First-principles data

We ran PBEsol on HSE06 geometries on the gallium-magnesium pair (GaSi–MgSi) in 4H-SiC (4H polytype, charge -1, spin 1, on the hexagonal site of Si and the quasi-cubic site of Si, about C1 symmetry, nucleus: Si with 4 C at 1.85 to 1.89 Å, 3.76 Å from the atom with the most spin) (remark: the ground state is unsure; the isotropic part lacks core polarization) and found that its isotropic ²⁹Si hyperfine coupling a is 8.42 MHz and its axial ²⁹Si hyperfine coupling b (A∥ = a + 2b) is 0.09 MHz.
We ran DD-PBE0 on HSE06 geometries on the bismuth-platinum pair (BiSi–PtSi) in diamond cubic Si (charge 0, spin 1/2, about Cs symmetry, nucleus: Si with 4 Si at 2.34 to 2.36 Å, 3.61 Å from the atom with the most spin, mean of 2 alike) (remark: the ground state is unsure; the isotropic part lacks core polarization) and found that its isotropic ²⁹Si hyperfine coupling a is -12.8 MHz and its axial ²⁹Si hyperfine coupling b (A∥ = a + 2b) is -2.31 MHz.